Calculated properties

pseudomorphic Mg/c-TaN(100) with a clean substrate surface | RPBE (remark: the same calculation in r2SCAN+rVV10 missed its lab check on wetting; a soft, vacancy-free slab, unlike the real crystal; the slab's layers can slide, which moves energies by 0.2 eV) | incremental formation energy per atom of layer 3 vs. unstrained bulk metal 0.03 eV
pseudomorphic Zr/c-TaN(100) with a clean substrate surface | rev-vdW-DF2 (remark: the same calculation in r2SCAN+rVV10 missed its lab check on wetting; a layer relaxed to another structure in this method; a soft, vacancy-free slab, unlike the real crystal; the slab's layers can slide, which moves energies by 0.2 eV) | incremental formation energy per atom of layer 3 vs. unstrained bulk metal -0.15 eV